Computed values

thermal ALD cycle WO₂Cl₂ / purge / B₂H₆ / purge for W on W(110), doses: 10 Pa for 2 s then 100 Pa for 10 s, with 5 s purges | a mean-field microkinetic model on r²SCAN+rVV10//rev-vdW-DF2 (worse than guessing on published processes) (remark: this model missed its lab check; saturation is unsure, as dense layers rebuild the surface; no growth of W, with solid B favoured; that may be false, as this functional puts deposition too far uphill) | net W gain per ALD cycle at a substrate temperature of 200 °C 0.00 atoms/nm² | net W gain per ALD cycle at a substrate temperature of 300 °C 0.00 atoms/nm² | net W gain per ALD cycle at a substrate temperature of 400 °C 0.00 atoms/nm²